Calculated properties

| compound | symmetry | functional | volume per atom [A^3/atom] |
|---|---|---|---|
| tetragonal In3GaSb4 | P-4m2, No. 115 | DFT-PBEsol | 33.1 |